First-principles data

Br5Li2Mn [Cm] by vdW-DF-cx -> net spin moment 0.0 μB per atom
NiO, sheet by hybrid DFT (HSE06) -> net spin moment 0.0 μB per atom
CoFeTi2 [P4/mmm], in the unit cell of Ti2FeIr by r²SCAN+SOC (remark: doubtful) -> net spin moment 0.3 μB per atom
CsCl-type CoSi [Pm-3m], -4.5% biaxial strain in the (001) plane, other dimensions held by r²SCAN+SOC -> net spin moment 0.3 μB per atom
Fe2CoB2 [Immm], at 15 GPa by DFT (r2SCAN) -> net spin moment 1.0 μB per atom
MnIr2In4 [R-3m] by HSE12s (remark: not the ground state) -> net spin moment 0.6 μB per atom
Ni2O7PV [Cm], ↑↑ spin arrangement by hybrid DFT (HSE06) -> net spin moment 0.4 μB per atom
Rb2VF4 [I4/mmm], spins parallel by PBEsol+U -> net spin moment 0.4 μB per atom